Within r2SCAN+rVV10, initially bare Ru(10-10), after adsorbing 2.2 Cl per nm² (0.92 nm² cell) (remark: from a provisional projection; its electronic state is in doubt; r2SCAN+rVV10's magnetism here may be an artefact) is found to have a ⟨ICOHP⟩ of Cl–Ru bonds, added Cl bound to 2 Ru of -2.48 eV and a mean chlorine–ruthenium bond order (ICOBI) for added chlorine bound to 2 Ru of 0.37.